First-principles data

formula	case	method	remark	r(C-H) [Å]	r(C-C) [Å]	z coordinate relative to the highest non-hydrogen atom of the slab without adsorbate [Å]
hydroxylated α-cristobalite SiO<sub>2</sub>(101) (single silanols, 4.9 OH/nm²)	C atom (in C4H8O; bonded to 3 H and C) of reacted butanal (turned into C4H9O2 (with OH from the slab, on Si)), surface coverage 0.61 nm⁻²	r2SCAN+rVV10	other products may be lower	1.09	1.52	2.4